DFT results

BeICl (#46) was studied in r2SCAN+rVV10, where its E_f equals -1.15 eV per atom.
Within HSE, NbS2Br2 (#12) is found to have a calculated bandgap energy of 2.28 eV.
Within r2SCAN+rVV10, NaInTe2 (R-3m) is found to have a density ρ of 5.49 g cm⁻³, a decomposition energy ΔEd (compound minus competing phases) of 33 meV per atom and an E_coh per atom of 2.89 eV per atom.
Within HSE06+D3, Ca3AsBr3 (#221) is found to have a calculated bandgap energy of 2.43 eV.